Computed values

NaSr3Be3(BO3)3F4 (R3m), hole transport by r2SCAN + SOC -> (S²σ/τ)_max at T = 300 K 7.6 ×10¹⁰ W/(m K² s), (S²σ/τ)_max at T = 600 K 13 ×10¹⁰ W/(m K² s), (S²σ/τ)_max at T = 900 K 13 ×10¹⁰ W/(m K² s)
La2ZrO5 (Pnma), conduction-band electrons by HSE06 + SOC -> (S²σ/τ)_max at T = 300 K 14 ×10¹⁰ W/(m K² s), (S²σ/τ)_max at T = 600 K 25 ×10¹⁰ W/(m K² s), (S²σ/τ)_max at T = 900 K 30 ×10¹⁰ W/(m K² s)
CaC2-type BaC2, hole transport by HSE06 + SOC -> (S²σ/τ)_max at T = 300 K 96 ×10¹⁰ W/(m K² s), (S²σ/τ)_max at T = 600 K 120 ×10¹⁰ W/(m K² s), (S²σ/τ)_max at T = 900 K 120 ×10¹⁰ W/(m K² s)
Ag5(PO4)Se (P4/nmm), conduction-band electrons by r2SCAN + SOC (remark: The undoped crystal's own electrons and holes change the coefficient by 10 μV/K or more up to 10¹⁸ per cm³ at 600 K and up to 10¹⁹ at 900 K, and the second set's often at heavier doping and lower temperature too. Those values hang on the gap, and on giving electrons and holes the same relaxation time. r2SCAN usually makes a gap too narrow. HSE06 gives these bands a gap of 1.34 eV) -> (S²σ/τ)_max at T = 300 K 2.1 ×10¹⁰ W/(m K² s), (S²σ/τ)_max at T = 600 K 5.7 ×10¹⁰ W/(m K² s), (S²σ/τ)_max at T = 900 K 10 ×10¹⁰ W/(m K² s)